With HSE06 hybrid DFT, we obtain for N on O's site next to N on O's site in InGaZnO4 in P2/m (Ga and Zn ordered in rows, charge +2, spin 1, on the O site with 2 Ga and 2 Zn at a mean 1.99 Å and the O site with 3 In and 1 Zn at a mean 2.12 Å, about C1 symmetry, nucleus: N with 1 N at 1.29 Å, 1 Ga at 2.00 Å and 2 Zn at 2.08 to 2.19 Å, part of the defect, 1.29 Å from the atom with the most spin) (remark: the ground state is unsure) a principal ¹⁴N hyperfine value (smallest in size) of -5.72 MHz, a principal ¹⁴N hyperfine value (middle in size) of 13.4 MHz, a principal ¹⁴N hyperfine value (largest in size) of 30.8 MHz and a core-polarization part of the isotropic ¹⁴N hyperfine coupling of -17.9 MHz.

Calculations on the Ti_Si–C_Si pair in beta-Si3N4 (charge +1, spin 1/2, about C1 symmetry, nucleus: N with 2 Si at 1.72 Å, with the most spin) with HSE06 hybrid DFT yield a principal ¹⁴N hyperfine value (smallest in size) of -12.7 MHz, a principal ¹⁴N hyperfine value (middle in size) of -13.4 MHz, a principal ¹⁴N hyperfine value (largest in size) of 98.6 MHz and a core-polarization part of the isotropic ¹⁴N hyperfine coupling of -36.8 MHz.

Calculations on the N_i–Ti_Si pair in 4H-SiC in P63mc, #186 (4H polytype, charge +2, spin 1/2, on the quasi-cubic site of Si, about Cs symmetry, nucleus: N with 1 C at 1.26 Å, 1 Si at 1.83 Å and 1 Ti at 2.15 Å, part of the defect and with the most spin) with HSE06 hybrid DFT yield a principal ¹⁴N hyperfine value (smallest in size) of -4.66 MHz, a principal ¹⁴N hyperfine value (middle in size) of -6.75 MHz, a principal ¹⁴N hyperfine value (largest in size) of 82.6 MHz and a core-polarization part of the isotropic ¹⁴N hyperfine coupling of -30.5 MHz.

Calculations on the N_O–Al_Hf pair in ordered Hf0.5Zr0.5O2 in Pc, #7 (polar orthorhombic phase, Hf and Zr in alternate (001) planes, charge -1, spin 1/2, on the O site with 2 Hf and 1 Zr at a mean 2.11 Å, about C1 symmetry, nucleus: N with 1 Al at 1.97 Å, 1 Hf at 2.23 Å and 1 Zr at 2.25 Å, part of the defect and with the most spin) with HSE06 hybrid DFT (remark: this charge is never the stable one) yield a principal ¹⁴N hyperfine value (smallest in size) of -15.0 MHz, a principal ¹⁴N hyperfine value (middle in size) of -15.9 MHz, a principal ¹⁴N hyperfine value (largest in size) of 97.8 MHz and a core-polarization part of the isotropic ¹⁴N hyperfine coupling of -38.5 MHz.

With HSE06 hybrid DFT, we obtain for Hf on Al's site next to Y on Al's site in wurtzite AlN in P63mc (charge 0, spin 1/2, about C1 symmetry, nucleus: N with 2 Al at 1.82 to 1.84 Å, 1 Hf at 2.02 Å and 1 Y at 2.19 Å, 2.02 Å from the atom with the most spin) a principal ¹⁴N hyperfine value (smallest in size) of -0.44 MHz, a principal ¹⁴N hyperfine value (middle in size) of -0.59 MHz, a principal ¹⁴N hyperfine value (largest in size) of 5.15 MHz and a core-polarization part of the isotropic ¹⁴N hyperfine coupling of -1.00 MHz.

Calculations on Be on B's site in h-BN in P63/mmc (at the measured lattice, charge 0, spin 1/2, about C2v symmetry, nucleus: N with 3 B at 1.44 to 1.45 Å, 4.24 Å from the atom with the most spin) with HSE06 hybrid DFT yield a principal ¹⁴N hyperfine value (smallest in size) of -0.33 MHz, a principal ¹⁴N hyperfine value (middle in size) of -0.52 MHz, a principal ¹⁴N hyperfine value (largest in size) of 6.54 MHz and a core-polarization part of the isotropic ¹⁴N hyperfine coupling of -2.38 MHz.

Calculations on the Ge_Ga–Cd_Ga pair in hexagonal GaN (charge +1, spin 1/2, about C1 symmetry, nucleus: N with 3 Ga at 1.90 to 1.93 Å and 1 Cd at 2.13 Å, 3.54 Å from the atom with the most spin) with HSE06 hybrid DFT yield a principal ¹⁴N hyperfine value (smallest in size) of -1.43 MHz, a principal ¹⁴N hyperfine value (middle in size) of -1.46 MHz, a principal ¹⁴N hyperfine value (largest in size) of 9.95 MHz and a core-polarization part of the isotropic ¹⁴N hyperfine coupling of -3.82 MHz.

With HSE06 hybrid DFT, we obtain for the Va_Ga–N_P pair in zinc-blende GaP in F-43m, #216 (charge -2, spin 1/2, about C1 symmetry, nucleus: N with 3 Ga at 1.91 Å, part of the defect, 4.11 Å from the atom with the most spin) a principal ¹⁴N hyperfine value (smallest in size) of 0.10 MHz, a principal ¹⁴N hyperfine value (middle in size) of -0.25 MHz, a principal ¹⁴N hyperfine value (largest in size) of -0.34 MHz and a core-polarization part of the isotropic ¹⁴N hyperfine coupling of -0.12 MHz.

With HSE06 hybrid DFT, we obtain for C on N's site next to C on N's site in Si2N2O in Cmc21 (charge -1, spin 1/2, about C1 symmetry, nucleus: N with 3 Si at 1.71 to 1.75 Å, 5.53 Å from the atom with the most spin) a principal ¹⁴N hyperfine value (smallest in size) of 4.27 MHz, a principal ¹⁴N hyperfine value (middle in size) of 4.31 MHz, a principal ¹⁴N hyperfine value (largest in size) of 6.19 MHz and a core-polarization part of the isotropic ¹⁴N hyperfine coupling of -0.48 MHz.

With HSE06 hybrid DFT, we obtain for Cl on O's site next to N on O's site in monoclinic ZrO2 in P21/c (charge +3, spin 1/2, on the O site with 3 Zr at a mean 2.09 Å and the O site with 3 Zr at a mean 2.09 Å, about C1 symmetry, nucleus: N with 1 O at 1.37 Å and 2 Zr at 2.15 to 2.26 Å, part of the defect and with the most spin) a principal ¹⁴N hyperfine value (smallest in size) of -5.50 MHz, a principal ¹⁴N hyperfine value (middle in size) of -8.59 MHz, a principal ¹⁴N hyperfine value (largest in size) of 111 MHz and a core-polarization part of the isotropic ¹⁴N hyperfine coupling of -39.4 MHz.

With HSE06 hybrid DFT, we obtain for C on Ge's site next to N on Ge's site in diamond-cubic Ge in Fd-3m (at the measured lattice, charge -2, spin 1/2, about C1 symmetry, nucleus: N with 1 C at 1.24 Å and 1 Ge at 1.86 Å, part of the defect, 4.2 Å from the atom with the most spin) (remark: probably depends on the cell's size) a principal ¹⁴N hyperfine value (smallest in size) of 0.70 MHz, a principal ¹⁴N hyperfine value (middle in size) of 0.73 MHz, a principal ¹⁴N hyperfine value (largest in size) of 0.79 MHz and a core-polarization part of the isotropic ¹⁴N hyperfine coupling of 0.04 MHz.

Calculations on N on O's site next to Zn on Sn's site in rutile SnO2 in P42/mnm (charge 0, spin 1/2, about C1 symmetry, nucleus: N with 1 O at 1.34 Å and 2 Sn at 2.16 to 2.17 Å, part of the defect and with the most spin) with HSE06 hybrid DFT yield a principal ¹⁴N hyperfine value (smallest in size) of -0.27 MHz, a principal ¹⁴N hyperfine value (middle in size) of -3.70 MHz, a principal ¹⁴N hyperfine value (largest in size) of 105 MHz and a core-polarization part of the isotropic ¹⁴N hyperfine coupling of -36.5 MHz.